## tetragonal La2Rh4FeSb3 (#115), with the lattice vectors of La2Rh4FeAs3
HSE06 results
density of states within about 0.2 eV of the Fermi level: 0.357 states/eV per atom
spin polarisation near the Fermi level: -31.46 %
largest spin moment on one atom: 3.283 μB

## trigonal Hg3Se2Te (#157)
Stillinger-Weber (force field) results
bulk modulus: 48 GPa

## rock-salt InP (Fm-3m), +2.4% uniaxial strain along [110]
HSE06 results
remark: doubtful
energy relative to the unstrained cell: 2.780 meV/atom

## cubic Ni7Mg (#225)
PBEsol results
volume: 10.9 Å³ per atom